{"compound": "AlBr* + * → Al* + Br* on Mo(111), with * a surface site", "method": "optB88-vdW//rev-vdW-DF2", "remark": "this method puts whole depositions too far uphill", "Δ_rE for separately adsorbed species [eV]": -0.49}
{"compound": "low-density amorphous InGaZnO₄ (5.24 g/cm³)", "system": "O atom (neighbours Zn at 1.95 Å (which has 4 O), Zn at 1.96 Å (3 O), Zn at 2.05 Å (3 O), In at 2.13 Å (5 O); 3.35 Å from the defect) at an O vacancy (charge 0; the missing O was bonded to 1 In and 2 Zn; nearest metals Zn at 1.6 Å, In at 1.8 Å, Zn at 2.1 Å, Zn at 3.8 Å and In at 4.0 Å)", "method": "LAK on r2SCAN geometries", "remark": "such values missed their lab check; a learned potential made the glass", "¹⁷O quadrupolar coupling constant C_Q [MHz]": -1.61, "EFG tensor asymmetry": 0.38}
{"compound": "h-BN on monolayer WSe2", "system": "mean line of the regular N atoms inside the h-BN in a stack", "method": "HSE06 ΔSCF on HSE06+D3(BJ) geometries", "remark": "one small model of the interface", "core-level N 1s binding energy (from the valence band maximum of monolayer WSe2, calibrated to one measured line) [eV]": 397.33}
{"compound": "one Rh atom on a free-standing trigonal-prismatic (1H) MoTe₂ monolayer missing one Te atom from its upper face", "method": "r2SCAN+rVV10", "remark": "not checked against measurements; from below, a trap on the path costs more to leave", "crossing barrier from the upper face to the lower face, with the landed adatom as initial state [eV]": 2.62, "penetration barrier from below, relative to the landing site [eV]": 0.40}